DFT results

Compound & Symmetry & Theory & Remark & ΔH_mix relative to InGaAl2O6 (Cm) and InGaSc2O6 (Cm) [meV per atom] \\
\hline
InGaScAlO6 & Cm & r²SCAN & doubtful: it includes the strain energy of another functional's geometry & -57.51 \\